Calculated properties

The (001) surface of TlAlCr2O8 in C2/m was studied in HSE06, with the vacuum from r²SCAN, where its HSE06 electron affinity equals 3.82 eV and its HSE06-calculated ionization energy (IE) equals 7.33 eV.